Simulation summary

HSE06 gives a vacancy on the oxygen sublattice paired with gallium replacing zirconium in monoclinic zirconium dioxide (charge 0, spin 1/2, on the O site with 3 Zr at a mean 2.09 Å, about C1 symmetry, nucleus: Zr with 7 O at 2.06 to 2.29 Å, 3.4 Å from the atom with the most spin) (remark: hardly checked against measurements for such a metal; this charge is never the stable one; much of the isotropic part may be the PAW potential's error; the isotropic part is numerically unsure by about 3 MHz; the orbital term is left out, and may be large; the isotropic part lacks core polarization) a ⁹¹Zr Fermi contact term A_iso of -9.69 MHz. HSE06//r2SCAN+rVV10 gives the reaction N(surface) + 3 HBr(g) → 3 Br(surface) + NH3(g) on initially clean (101̄0) surface of GaN after 1.0 N per nm² have each been replaced by 3 Br (simulation cell with a 0.99 nm² cross-section parallel to the surface) (remark: not checked against measurements) a mean ΔE_rxn from zero up to this coverage of -4.26 eV. PBE0-D3(BJ) on r2SCAN+rVV10 geometries gives the reaction Si-C + H2S → Si-SH + H-C of one molecule with one Si-C bond in non-crystalline SiC hydrogenated to 42 at.% H (cell formula Si₄₀C₄₄H₆₀) (minimum encountered when sampling such bonds) (remark: barely checked against measurements; the glass is a bond-switching model; probably about 0.2 eV too low, to judge by coupled cluster on molecules) a relative TS energy ΔETS (w.r.t. the gas-phase reactant and guest-free glass) of 1.23 eV. optB88-vdW//rev-vdW-DF2 predicts that SiBr₂I₂ adsorbed on Si-terminated ZrSi₂(021) (c < a < b) (remark: the same calculation in rev-vdW-DF2 missed its lab check; some starts fell apart, so it may be short-lived) has an energy of adsorption (negative = exothermic) of -0.96 eV and a ΔE_form (ref. HBr(g), SiH₄(g), HI(g), H₂(g)) of -3.87 eV. transition-state theory on HSE06-D3(BJ)//r2SCAN+rVV10 gives the reaction N-H* + HfI4 → N-HfI3* + HI (first ligand exchange) on β-Si₃N₄(0001) surface with 6.0 NH₂/nm² and 6.0 NH/nm² (cell cross-section 1.50 nm² parallel to the surface) (remark: r2SCAN+rVV10 missed its lab check on barriers; a lower path may exist; the products lie above the transition state) a lg(k/s⁻¹), adsorbed state → TS, at 100 °C of 6.3, a lg(k/s⁻¹), adsorbed state → TS, at 200 °C of 7.6, a lg(k/s⁻¹), adsorbed state → TS, at 300 °C of 8.4 and a lg(k/s⁻¹), adsorbed state → TS, at 400 °C of 9.0. r²SCAN predicts that an O atom (of a hydroxyl; neighbours Ga at 1.93 Å (which has 4 O), Ga at 1.95 Å (4 O); H at 0.973 Å; 0.97 Å from the defect) at an O vacancy with two H 3.4 and 5.8 Å away (charge +2; as one H on metal and a hydroxyl; the missing O was bonded to 2 Ga and 1 Zn; the metals nearest to the vacant site are Ga at 1.7 Å, Ga at 2.0 Å, Zn at 2.2 Å, Ga at 3.3 Å and Zn at 3.4 Å) in amorphous Ga-Zn oxide (Ga:Zn = 2:1) (remark: such values missed their lab check; a learned potential made the glass; includes a lasting rearrangement of the glass) has a NQCC C_Q for ¹⁷O of 7.15 MHz and an asymmetry parameter of the nuclear quadrupole interaction of 0.77. RPBE on rescaled r2SCAN geometries gives rhenium (Re) (P6₃/mmc) (remark: not checked against measurements) a bulk ballistic conductance per unit area along [12̄10] at 300 K of 1.10 ×10¹⁵ S/m². optB86b-vdW on r2SCAN geometries gives Mo migration by the vacancy mechanism in TiSi2 (Cmcm) (on Ti's site, paired with a vacancy of Ti, axes a < c < b) (remark: not checked against measurements) a solute–vacancy binding energy (positive = attractive) of 0.22 eV. rev-vdW-DF2//r2SCAN+rVV10 predicts that the etch step (*C)2(*CH)CH + HCl(g) → (*C)2CHCl + *CH2 (HCl breaking the C-C dimer bond) on diamond(100)-(2×1) with each dimer atom capped by one H (computational cell spanning 1.01 nm² in the surface plane) (remark: r2SCAN+rVV10 missed its lab check on barriers; a higher saddle may lie on the way; the saddle covers only a later part of the step) has a forward barrier from the adsorbed state of 1.91 eV, an energy of the transition state with respect to the infinitely separated reactants of 1.77 eV and an effective activation energy Ea,eff (greatest rise from any state to any later state) of 1.91 eV. r²SCAN predicts that a Zn atom (bonded to 4 O; 3.82 Å from the defect) at interstitial H (charge +1; as a hydroxyl; nearest metals Zn at 2.4 Å, In at 2.5 Å, Zn at 2.5 Å, In at 2.6 Å and Zn at 3.0 Å) in amorphous In-Zn oxide (In:Zn = 1:3) (remark: not checked against measurements; a learned potential made the glass; without the cell's charged background, about 0.2 eV higher per unit of positive charge; with the core hole its sign may differ) has an initial-state ΔBE(Zn 1s) vs. the Zn mean in the defect-free film of 0.10 eV and a ΔEB(Zn 1s, initial state) with respect to the same site in the defect-free cell of 0.06 eV. r2SCAN molecular dynamics gives the recoil ejection of F from the surface of initially clean Al(100) with 18.9 F atoms added per nm² (F atom 0.01 Å below the topmost atom, with 1 F-Al bond to the surface, 9.075 eV recoil along the outward surface normal, 1.27 nm² cell, 0 K, single trajectory) a local moment μ_F (within atomic spheres, t = 5.75 fs) of 0.00 μB, a local moment μ_F (within atomic spheres, t = 12.21 fs) of 0.00 μB, a local moment μ_F (within atomic spheres, t = 18.4 fs) of 0.00 μB, a local moment μ_F (within atomic spheres, t = 27.13 fs) of 0.24 μB, a local moment μ_F (within atomic spheres, t = 37.36 fs) of 0.35 μB and a local moment μ_F (within atomic spheres, t = 50.8 fs) of 0.40 μB. ωB97X-D3(BJ) predicts that the gas-phase addition OsO4 + BCl3 → OsO3(BCl2O)Cl has a TS entropy at 298 K and 1 bar relative to separated reactants (singlet pathway, step 1 of 2) of -147.2 J/(mol K) and a ZPE correction to the TS enthalpy relative to the isolated reactants (singlet surface, step 1 of 2) of 1.0 kJ mol⁻¹. CCSD(T) with measured sublimation enthalpies gives the reaction Rh(acac)(cod)(g) → Rh(s) + 11/2 C2H2(g) + 2 CO(g) + 4 H2(g) (acac: acetylacetonate, cod: 1,5-cyclooctadiene) a ΔH_rxn(298 K) of 13.63 eV. r²SCAN gives one N atom captured by the Ni monovacancy in Al₃Ni₂ (P3̄m1) (N adjacent to 4 Al) a lowest of the three local vibrational mode energies of N (host atoms fixed) of 51 meV, a second-lowest of the three local vibrational mode energies of N (host atoms fixed) of 51 meV and a highest vibrational mode energy ħω of N (host atoms fixed) of 79 meV. B3LYP-D4/C-PCM predicts that the first-order saddle point in the aqueous H₃O⁺ acid hydrolysis of the Zn-Te bond of the Zn(OH)(H₂O)₂-TeH cluster modelling ZnTe (3 further explicit waters, etchant at 1 mol/L, hydrolysis; at this point: Zn-Te breaks) has a Zn–Te_LG distance (LG: leaving group) of 3.631 angstrom and a magnitude of the imaginary vibrational frequency of 45 cm-1. rev-vdW-DF2//r2SCAN+rVV10 gives the etch step Br2(g) → Br (on 1 Hf and 1 O) + Br (on 1 Hf) (Br2 breaking its Br-Br bond) on bare a-HfO₂ (simulation cell with a 1.19 nm² cross-section parallel to the surface) (remark: not checked against measurements; one patch of a glass that a learned potential made) a reaction energy from the separated reactants to the product of -0.84 eV and a ΔE_rxn for the same dissociation from isolated reactants to the lowest-energy product located (not necessarily the bonding shown in the equation) of -1.30 eV. r2SCAN on r2SCAN+rVV10 geometries predicts that a C atom (in a molecule with no bond to the surface; bonded to 2 H, C and Ga; one of 3 alike) of intact adsorbed GaEt3 on clean Si-Co-Si trilayer-terminated CoSi₂(111) (surface concentration Γ = 0.91 nm⁻²) (remark: at best metastable, as a reacted form is lower; a charge-transfer final state, so the main line may lie higher) has a net Bader charge of the core-ionized carbon atom, core-hole charge included of -1.15 e and an adsorbate's uptake of Bader electrons in response to core ionisation (overstates the charge transfer) of 0.43. HSE06 on r2SCAN geometries predicts that an O atom (bonded to 3 Ga; 3.02 Å from the defect) at an O vacancy (charge +2; the missing O was bonded to 1 In, 1 Ga and 2 Zn; nearest metals Ga at 1.9 Å, Zn at 2.3 Å, Zn at 2.3 Å, In at 2.8 Å and Zn at 3.4 Å) in amorphous mixed oxide of indium, gallium and zinc in the atomic proportions 1:3:2 (remark: such values missed their lab check; a learned potential made the glass) has a NQCC C_Q for ¹⁷O of 6.41 MHz. HISS predicts that a vacancy on the oxygen sublattice paired with tin replacing gallium in monoclinic gallium(III) oxide (Ga site with 4 O neighbours at a mean 1.84 Å and O site with 3 Ga neighbours at a mean 1.91 Å, magnetic moment 1 μ_B at q = +2 and 0 μ_B at q = +1, metastable configuration at q = +2) (remark: one charge is never the lowest (negative U); the pair isn't bound at some charges; the host also self-traps holes; such values missed their lab check) has an emission FWHM at 0 K for hole capture in charge state +1 of 0.48 eV. optB86b-vdW on r2SCAN geometries gives Zr on Ru's site in Ru2Al3 (I4/mmm) (rich limits set by the pure elements or spontaneous vacancies, ignoring other compounds) (remark: not checked against measurements) a defect formation energy of dissolved Zr, Ru-rich chemical potentials, bulk Zr reference of 1.43 eV and a defect formation energy of dissolved Zr, Al-rich chemical potentials, bulk Zr reference of -0.24 eV. r2SCAN+rVV10 predicts that the reaction B-O + H2 → B-H + H-O of one molecule with one B-O bond in borosilicate glass with four B to 15 Si (modelled as Si30B8O72) (at one 1.37 Å bond picked for a low transition state, with the attacked B bonded to 3 O, and the leaving O to 1 B and 1 Si at an angle of 124° to the bond, at the transition state) (remark: the glass is a bond-switching model) has a ν_imag (rest of the glass frozen) of 1258 cm-1, a d(B–O) between the attacked and leaving atoms of 1.63 angstrom, a distance between the attacked B and the attacking H of the molecule of 1.37 angstrom, a distance between the attacking H of the molecule and the transferred H of 1.05 angstrom and a distance of the transferred hydrogen atom from the leaving oxygen atom of 1.22 angstrom. HISS predicts that gold replacing titanium in tetragonal STO (I4/mcm) (net spin moment: 0 μB for charge +1, 1 μB for charge 0) (remark: one charge is never the lowest (negative U); the carrier changes its orbital on the way; depends on the cell's size; may include a distortion of the host itself; from an extrapolated curve; such barriers missed their lab check, and real ones can be far lower) has an electron capture barrier Eb (classical, CCD, initial charge state q = +1) of 0.00 eV. HSE06 + transition-state theory with r2SCAN prefactors gives interstitial H in amorphous In-Ga-Zn-O with an In:Ga:Zn atomic ratio of 5:1:6 (mean value over samples) (remark: a learned potential made the glass; the activation energy is too high, to judge by measurements) a log₁₀ D_eff (cm² s⁻¹) at 100 °C, accounting for trapping in charge state -1, with the Fermi level at the conduction-band minimum of -15.5. LDA predicts that antipolar orthorhombic (Pbca) HfO2 with Se on 1.56% of the anion sites (stress-free, Hf32O63Se cell) (remark: not checked against measurements) has a shortest lattice parameter of the pseudocubic cell of 4.973 angstrom, an intermediate pseudocubic lattice parameter of 5.014 angstrom and a maximum pseudocubic lattice parameter of 5.199 angstrom.